Calculated properties

With r2SCAN meta-GGA, we obtain for InZnDy (space group P63/mmc, #194) a bulk resistivity times mean free path along the axis where the product is largest of 26.3 ×10⁻¹⁶ Ω m².

With HSE06 hybrid DFT, we obtain for TaTlH2Cl8 (space group P-1, #2) a calculated electronic band gap of 3.55 eV.

With r2SCAN meta-GGA, we obtain for PtVTa2N (space group P4/mmm, #123) an average volume per atom of 14.0 Å³ per atom.

Calculations on Y2SiAs (space group Cmcm, #63) with r2SCAN meta-GGA yield a mean Bader atomic volume of yttrium of 16.2 Å^3, a mean Bader atomic volume of silicon of 27.9 Å^3 and a mean Bader atomic volume of arsenic of 33.4 Å^3.

With r²SCAN+rVV10, we obtain for HfInLiBr6 (space group P-31c, #163) a mean Bader atomic volume of lithium of 3.8 Å^3, a mean Bader atomic volume of indium of 30.4 Å^3, a mean Bader atomic volume of hafnium of 12.6 Å^3 and a mean Bader atomic volume of bromine of 38.7 Å^3.

With r²SCAN+rVV10, we obtain for Cs2TiSe3 (space group Cmcm) a NN Ti–Se separation of 2.36 angstrom and a NN Cs–Se separation of 3.58 angstrom.

With r2SCAN meta-GGA, we obtain for Ca3Ir2Si3 (space group Pnma) a mean Bader atomic volume of calcium of 14.0 Å^3, a mean Bader atomic volume of iridium of 29.3 Å^3 and a mean Bader atomic volume of silicon of 20.8 Å^3.

Calculations on BaAgAuGa2 (space group Imm2) with r2SCAN meta-GGA yield a reflectance (λ = 450 nm) of 58 %, a reflectance (λ = 550 nm) of 63 %, a reflectance (λ = 633 nm) of 68 % and a reflectance (λ = 650 nm) of 67 %.

With r²SCAN+U+rVV10 shifted to the HSE06 gap, we obtain for MnCs4Sb2Br12 (space group R-3m, #166) a long-wavelength limit of the optical refractive index n∞ of 2.05, a high-frequency relative permittivity of 4.22, a n at 589 nm of 2.18, a birefringence Δn at long wavelengths of 0.001, a birefringence Δn at 589 nm of 0.001 and an absorption threshold for vertical transitions at α = 1 μm⁻¹ of 3.07 eV.

Calculations on Zr7Ir2Te2 (space group Imm2) with r2SCAN meta-GGA yield a DOS(EF) of 0.88 per eV per atom.

Calculations on C4H5N3I2 (space group P-1, #2) with r²SCAN+rVV10 shifted to the HSE06 gap yield a long-wavelength limit of the optical refractive index n∞ of 1.84, a high-frequency relative permittivity of 3.40, a n at 589 nm of 1.88, a birefringence Δn at long wavelengths of 0.327, a birefringence Δn at 589 nm of 0.360 and an Abbe number Vd of 29.

With r²SCAN+rVV10, we obtain for Sr2PtI (space group P21/m) a heat of formation of -1.22 eV per atom.

With r²SCAN+rVV10, we obtain for NaTe3 (space group P-3c1) a heat of formation of -0.47 eV per atom. As measured, NaTe3 (P-3c1) has a formation enthalpy of -210.6 kJ/mol.

Calculations on C20H10Cl2N2O2 (space group P-1, #2) with r²SCAN+rVV10 yield a me* at 4° from b of 1.4 mₑ, an electron effective mass along a direction 3° from [100] of 4.3 mₑ and a me* (2° from c*) of 29 mₑ.

With r2SCAN meta-GGA, we obtain for Zn2Ni3Mn (space group P4/mmm, #123) an average volume per atom of 11.8 Å³ per atom.

With r2SCAN meta-GGA, we obtain for Rb2Cs2P2O7 (space group C2/m, #12) an E above hull of 1 meV atom⁻¹, a cohesive energy per atom of 4.68 eV per atom and a ρ_calc of 4.11 g/cc.

With r2SCAN meta-GGA, we obtain for Al2Sc3B2 (space group Cmmm, #65) (remark: metallic, and in good metals electrons carry most of the heat) a Pugh's ductility index (B/G) of 1.17, a longitudinal sound velocity of 8.41 km/s, a transverse acoustic velocity of 5.31 km/s, a Debye velocity of 5.85 km/s, a Debye characteristic temperature of 704 K and a minimum lattice thermal conductivity of 1.7 W/(m K).

With r2SCAN meta-GGA, we obtain for In4Rh4La3 (space group Immm, #71) a NN Rh–In separation of 2.72 angstrom and a NN La–Rh separation of 3.00 angstrom.

With r2SCAN meta-GGA, we obtain for Ru5Ti4Y (space group P4/mmm, #123) a reflectance (λ = 450 nm) of 61 %, a reflectance (λ = 550 nm) of 58 %, a reflectance (λ = 633 nm) of 59 % and a reflectance (λ = 650 nm) of 59 %.

Calculations on HfCuAgSe3 (space group Cmcm, #63) with HSE06 hybrid DFT yield a calculated electronic band gap of 1.03 eV.

With r2SCAN meta-GGA, we obtain for Rh6EuSi4 (space group P-6m2, #187) a saturation magnetization of 0.49 T and a P(EF) of 51 %.

Calculations on IrCuIn2 (space group Amm2) with r2SCAN meta-GGA yield a C_abs/V of a small sphere in water (400–700 nm) of 17 μm²/μm³ and a C_abs/V of a small sphere in water (700–1350 nm) of 3.9 μm²/μm³.

With r2SCAN meta-GGA, we obtain for RuVTa2 (space group Fm-3m, #225) a reflectance dip wavelength of 620 nm and a R_min at the reflectivity dip of 58 %.

With r2SCAN meta-GGA, we obtain for AlAgCuMg3Y3 (space group P-6, #174) a mean Bader atomic volume of yttrium of 18.6 Å^3, a mean Bader atomic volume of magnesium of 9.3 Å^3, a mean Bader atomic volume of copper of 41.3 Å^3, a mean Bader atomic volume of silver of 39.3 Å^3 and a mean Bader atomic volume of aluminum of 41.6 Å^3.